Simulation summary

* monoclinic InGaZnO₄ (indium gallium zinc oxide) (P2/m), lithium replacing zinc paired with nitrogen replacing oxygen, row-ordered Ga/Zn, charge state +3, C1 symmetry: r²SCAN (remark: further local modes may be missing) smallest bond length r(N–O) at the defect centre 1.329 angstrom, mean separation of the defect's lithium atom from 2 neighbouring oxygen atoms 1.787 angstrom, total spin moment m_spin 1 μ_B
* monoclinic HfO2 (P21/c), interstitial N, charge 0, at a 3-fold site of O, C1 symmetry: RPBE at r²SCAN's lattice nitrogen–oxygen bond distance in the defect center 1.415 angstrom
* bixbyite In2O3 (Ia-3), interstitial N, charge 0, C1 symmetry: PBEsol at r²SCAN's lattice nitrogen–oxygen bond distance in the defect center 1.343 angstrom